At the r2SCAN ΔSCF on r2SCAN+rVV10 geometries level, a surface Mg atom (bonded to 5 O, and to F of the adsorbate; level with the adsorbate-free surface's top heavy atom; one of 2 alike) beside intact adsorbed BF3 on pristine MgO(100) (adsorbate coverage of 0.71 per nm²) (remark: its lab check passed, but had no case like this) shows a Mg 2p3/2 relative binding energy (substrate line set to zero) of 0.82 eV, an initial-state contribution to the Mg 2p3/2 core-level shift relative to the substrate peak of 0.50 eV and a relaxation contribution to the Mg 2p3/2 chemical shift with respect to the substrate peak of 0.32 eV.